DFT results

With HSEsol, we obtain for MgCu2SiSSe3 [#1] (P1 order with 67% unlike pairs) a calculated bandgap energy of 2.3 eV.
Calculations on Ag2TcF6 [P-3m1] (on the lattice of Na2TcF6) with r2SCAN+rVV10 yield a calculated bandgap energy of 0.0 eV.
With DFT-PBEsol, we obtain for Mn4Fe4Co [#139] a calculated bandgap energy of 0.0 eV.
Calculations on cubic CaSiO3 perovskite with DD-RSH-CAM yield a calculated bandgap energy of 7.8 eV.
With AM05, we obtain for NiGe [#194] a calculated bandgap energy of 0.0 eV.
Calculations on SrCaBi4O8 [Cm] with DD-RSH-CAM yield a calculated bandgap energy of 4.5 eV.
Calculations on Yb3Ag2HgGe3 [#8] with DFT-HSE06 yield a calculated bandgap energy of 0.0 eV.
Calculations on TiAuAg [#107] with DFT-HSE06 yield a calculated bandgap energy of 0.0 eV.